ωB97M-V//r2SCAN+rVV10 run on HBr on alpha-Al2O3(1-102) bearing 4.1 singly coordinated OH and 4.1 bridging OH per nm², coverage 0.82 per nm², intact (remark: not checked against measurements; at best metastable, as a reacted form is lower in r2SCAN+rVV10) finished: adsorption energy (negative if bound) = -0.44 eV
a mean-field microkinetic model on optB88-vdW//rev-vdW-DF2 (worse than guessing on published processes) run on thermal atomic layer deposition of Ni on Ni(111) with Ni[MeC(NMe)2]2 as precursor and (CH3)3CNH2 as co-reactant, doses: 10 Pa for 2 s then 100 Pa for 10 s, with 5 s purges, Me-amd: N,N'-dimethylacetamidinate (remark: this model missed its lab check; the model has no sink for the precursor's carbon, so any that stays limits growth; no growth of Ni, with solid C favoured; that may be false, as this functional puts deposition too far uphill) finished: net per-cycle Ni growth at 100 °C = 0.00 atoms/nm², net per-cycle Ni growth at 200 °C = 0.00 atoms/nm², net per-cycle Ni growth at 300 °C = 0.00 atoms/nm², net per-cycle Ni growth at 400 °C = 0.00 atoms/nm²
HISS run on cubic C (No. 227), complex formed by a substitutional silicon atom and hydrogen at an interstitial site (Si_{C}–H_{i}), net spin 0 μB at charge +1 and 1 μB at charge 0, in a metastable form at charge +1 (remark: the pair isn't bound at some charges) finished: configuration coordinate displacement ΔQ for the +1/0 transition = 2.54 amu^½ Å, largest single-atom relaxation between charge states +1 and 0 = 1.17 angstrom
DFT (r2SCAN) run on hexagonal GeO2, bromine substituting for oxygen (Br_{O}) finished: number of unpaired electrons per defect of charge +3 = 0.0, number of unpaired electrons per defect of charge +1 = 0.0, number of unpaired electrons per defect of charge 0 = 1, number of unpaired electrons per defect of charge -1 = 0.0
HISS run on h-BN (P63/mmc), N on B's site, net spin 0 μB at charge +2 and 1 μB at charge +1 (remark: such values missed their lab check) finished: vertical emission energy for radiative capture of an electron by the defect in charge state +2 = 5.30 eV, vertical photoionization energy for hole emission from charge state +2 = 0.96 eV
r2SCAN with HSE06 band edges run on Al2MgO4 spinel, silver at an interstitial site (Ag_{i}) (remark: a lower state may be missing; less sure for a partly filled d or f shell; a charge may not be stable; an unsure finite-size correction; the carriers may be the host's own; the host's gap may be too narrow) finished: charge-state transition level (3+/4+) referenced to the VBM = 0.07 eV, charge-state transition level (3+/4+) under the CBM = 7.11 eV
r2SCAN+rVV10 run on amorphous SiO2 with 4.1 OH per nm², loss peak (mostly the O-H stretch of hydrogen-bonded OH bonded to Si) in the infrared difference spectrum (after less before, reacting groups only, field normal to the surface, 20 cm-1 line width) of the step O-H* + O-MoCl4* → (O)2MoCl3* + HCl (earlier: MoCl5 binds at O-H and loses Cl as HCl), 1.5 nm² cell (remark: such values missed their lab check in r2SCAN+rVV10; one small patch, and a learned potential made the glass; the product may have lower forms) finished: harmonic vibrational frequency = 3585 cm⁻¹
DD-PBE0 on HSE06 geometries run on monoclinic ZrO2 (P21/c), Al on Zr's site next to interstitial H, charge -1, spin 1/2, about C1 symmetry, nucleus: Zr with 7 O at 2.05 to 2.30 Å, 5.79 Å from the atom with the most spin (remark: hardly checked against measurements for such a metal; this charge is never the stable one; the orbital term is left out, and may be large; the isotropic part lacks core polarization) finished: b(⁹¹Zr) (axial hf coupling, A∥ = a + 2b) = 0.41 MHz
DFT (r2SCAN) run on 4H-SiC, complex formed by a silicon antisite on the carbon site and nitrogen at an interstitial site (Si_{C}–N_{i}), 4H polytype, charge +1, C1 symmetry, local vibrational mode: the highest of 5 finished: isotopic shift in harmonic frequency on replacing the defect's ¹⁴N with ¹⁵N = -29.8 cm⁻¹, harmonic vibrational frequency shift on substituting ³⁰Si for the defect's ²⁸Si = -2.0 cm⁻¹
hybrid DFT (HSE06) run on monoclinic HfO2 (No. 14), complex formed by aluminum substituting for hafnium and tantalum substituting for hafnium (Al_{Hf}–Ta_{Hf}), charge +1, spin 1/2, about C1 symmetry, nucleus: Ta with 7 O at 1.95 to 2.24 Å, part of the defect, 4.04 Å from the atom with the most spin (remark: transition-metal guests' couplings missed their lab check; a lower, rearranged state exists; the isotropic part lacks core polarization; in a test radical the isotropic part was over 25% off the all-electron value) finished: dipolar hyperfine coupling constant of ¹⁸¹Ta (T in A∥ = a_iso + 2T) = 0.28 MHz
r2SCAN+rVV10 run on amorphous GeSe2, reaction Ge-Se + H2O → Ge-OH + H-Se of one molecule with one Ge-Se bond, at one 2.36 Å bond picked as typical, with the attacked Ge bonded to 4 Se, and the leaving Se to 2 Ge at an angle of 95° to the bond (remark: this method missed its lab check on reaction energies; a learned potential made the glass; other bonds change too) finished: G(products) − G(reactants) at 25 °C with each gas at 1 bar = 0.72 eV, G(products) − G(reactants) at 400 °C with each gas at 1 bar = 1.26 eV, G(products) − G(reactants) at 900 °C with each gas at 1 bar = 1.91 eV
HSE06 on r2SCAN geometries run on a-InGaO (In:Ga = 3:1), O atom (neighbours Ga at 1.87 Å (which has 5 O), In at 2.17 Å (5 O), In at 2.21 Å (6 O), In at 2.30 Å (5 O); 2.55 Å from the defect) at an O vacancy holding two H (charge 0; as two H on metals; the missing O was bonded to 3 In and 1 Ga; nearest metals In at 2.1 Å, Ga at 2.2 Å, In at 2.3 Å, In at 2.4 Å and In at 3.3 Å) (remark: such values missed their lab check; a learned potential made the glass) finished: ¹⁷O NMR quadrupolar coupling parameter C_Q = -2.33 MHz, EFG asymmetry parameter η = 0.67
r2SCAN+rVV10//rev-vdW-DF2 run on reaction Ni(Me-amd)2(g) + 4 AlH3(N(CH3)3)(g) → NiAl3(s) + AlH2(Me-amd)(g) + CH3NC(CH3)NCH2(g) + 4 N(CH3)3(g) + 11/2 H2(g), Me-amd: N,N'-dimethylacetamidinate (remark: this method missed its lab check, putting depositions too far uphill) finished: reaction energy from total electronic energies = -1.51 eV, free energy change of the reaction at 200 °C, 1 bar of each gas = -5.79 eV, free energy change of the reaction at 300 °C, 1 bar of each gas = -6.59 eV, free energy change of the reaction at 400 °C, 1 bar of each gas = -7.40 eV
r2SCAN with HSE06 band edges run on YAG (Al5Y3O12) (No. 230), carbon substituting for oxygen (C_{O}) (remark: an unsure finite-size correction; the host's gap may be too narrow) finished: charge-state transition level (4+/6+) referenced to the VBM = 1.39 eV, charge-state transition level (4+/6+) under the CBM = 4.87 eV
r2SCAN-D4//ωB97X-D3(BJ) run on gas-phase ion-pair formation e⁻ + Hf(NMe2)3(OSiH3) → Hf(NMe2)3⁺ + SiH3O⁻ + e⁻ (remark: not checked against measurements) finished: thermochemical threshold at 0 K = 8.12 eV
DFT (r2SCAN) run on Nd-substituted Pbca ZrO2 (antipolar orthorhombic), Nd/(all cations) = 6.25%, compensating O vacancy site fraction = 1.56%, clamped to the polar phase's (001) plane at -2% biaxial strain, in its own lowest orientation, one quasi-random Zr30Nd2O63 cell (remark: not checked against measurements) finished: total energy relative to the ferroelectric orthorhombic (Pca2_1) film = -30.9 meV per formula unit
rev-vdW-DF2 run on reaction CoCp2(g) + 10 HCOOH(g) → Co(s) + 20 CO(g) + 15 H2(g) (remark: this method missed its lab check, putting depositions too far uphill) finished: reaction energy from total electronic energies = 22.99 eV, free energy change of the reaction at 200 °C, 1 bar of each gas = 3.14 eV, free energy change of the reaction at 300 °C, 1 bar of each gas = -0.18 eV, free energy change of the reaction at 400 °C, 1 bar of each gas = -3.51 eV
LDA on r2SCAN+rVV10 geometries run on ferroelectric o-phase (Pca21) ZrO2 (111) layer between two grounded Ru (0001) contacts, 6 cation planes thick, hcp Ru strained to fit the film, abrupt single-domain model, polarization counted from cubic fluorite, with 1/2 N added for each outermost cation at its top interface, polarized away from the top interface (remark: not checked against measurements) finished: shift in the top-electrode electron injection barrier, referenced to the stoichiometric interface = 0.26 eV
r2SCAN ΔSCF on r2SCAN+rVV10 geometries run on bare Rh(111), Pt atom (bonded to 4 C, and to 3 Rh of the surface) of intact adsorbed Pt(MeCp)Me3, coverage 1.01 per nm² (remark: its lab check passed, but had no case like this; partly dissociated, with a bond stretched by over 18%; its calibration, in a metal, may not carry over; less sure for a transition metal in a compound) finished: Pt 4f7/2 core-level binding energy (CLBE, Fermi-level reference, aligned to one measured peak) = 72.54 eV
DFT (r2SCAN) run on cubic SiC (3C, F-43m) with 6.25% of the carbon atoms replaced by titanium (3.0×10²¹ cm⁻³), periodic array of neutral dopants, at the undoped r2SCAN lattice, site symmetry 3m (remark: not checked against measurements) finished: average distance from Ti to its nearest neighbors = 2.333 angstrom, shortest Ti nearest-neighbor distance = 2.241 angstrom, largest first-shell Ti–neighbor separation = 2.711 angstrom, off-site displacement of the titanium atom = 1.10 angstrom, ⟨d_NN⟩ of the replaced atom in the pure host = 1.887 angstrom, mean normal strain (ε_xx + ε_yy + ε_zz)/3 on freeing the cell = 1.355 %
r2SCAN+rVV10 run on a-Si3N4 with coverages of 4.3 nm⁻² for F and 4.3 nm⁻² for NH, etch step (*N)3SiF + H(g) → (*N)2SiHF + *N• (H• breaking the Si-N back bond, from the Si side), at a site with one Si that starts bonded to F at 1.58, N at 1.73, N at 1.77 and N at 1.80 Å, whose 1.80 Å bond breaks, 1.16 nm² cell (remark: its edge-sharing tetrahedra may be unusually reactive; one patch of a glass that a learned potential made; one site of one small amorphous model; the surface is metastable, as it has a lower form) finished: calculated HOMO–LUMO gap of the thin slab with the reaction products adsorbed, including surface states = 0.93 eV
r2SCAN+rVV10 run on α-AlF3(01-12) at the hexacoordinated surface site, top Al atom (originally bonded to 6 F) carrying 1 CO, 1.92 nm² cell (remark: a state may be metastable) finished: Bader charge of the Al atom = 2.64 e, combined Bader charge of the ligands = 0.01 e, Δz of the Al atom (positive outward) = -0.18 angstrom, shortest Al–surface bond length = 1.75 angstrom, no. of Al-surface bonds left = 5
DFT (r2SCAN) run on cubic AuCu3 (No. 221), (100) cleavage, L12 structure, cut between atomic planes 1.87 Å apart, with Cu outermost on one side and Cu and Au on the other finished: bonds cut per unit area of the cleavage plane = 57.4 per nm², P-wave modulus perpendicular to the plane = 207 GPa
HSE06 on r2SCAN+rVV10 geometries run on polar orthorhombic Hf0.5Zr0.5O2 (space group Pca2_1) with 6.25% of the cations replaced by Ba and 6.25% by W, stress-free, one quasi-random Hf14Zr14Ba2W2O64 cell, uniform polarization reversal with the polar and spacer layers swapping roles finished: calculated VBM–CBM gap (at the transition state) = 4.10 eV